Computed values

Crystal  Symmetry  Case  Method  Remark  Result
Rh₂Si  Pnma, orthorhombic  Rh lattice sites left vacant at random, 9% of Rh sites, equivalent to 6.2 per 100 total lattice sites  DFT-PBEsol  the perfect host distorts too  typical Si–Si nearest-neighbor distance 3.33 angstrom; typical separation of Si from its nearest Rh neighbour 2.37 angstrom; typical Rh–Rh nearest-neighbor distance 2.73 angstrom
hafnium nitride  Fm3̄m, cubic  random distribution of Si on the Hf sublattice, 12% of Hf sites, equivalent to 5.8 per 100 total lattice sites  DFT-PBEsol  -  typical Si–Si nearest-neighbor distance 2.97 angstrom; typical separation of Si from its nearest Hf neighbour 2.96 angstrom; typical separation of Si from its nearest N neighbour 1.83 angstrom; typical Hf–Hf nearest-neighbor distance 3.11 angstrom; typical separation of Hf from its nearest N neighbour 2.21 angstrom; typical N–N nearest-neighbor distance 2.97 angstrom
trimolybdenum silicide  Pm3̄n, cubic  Si lattice sites left vacant at random, 25% of Si sites, equivalent to 6.2 per 100 total lattice sites  DFT-PBEsol  -  typical Si–Si nearest-neighbor distance 4.13 angstrom; typical separation of Si from its nearest Mo neighbour 2.68 angstrom; typical Mo–Mo nearest-neighbor distance 2.39 angstrom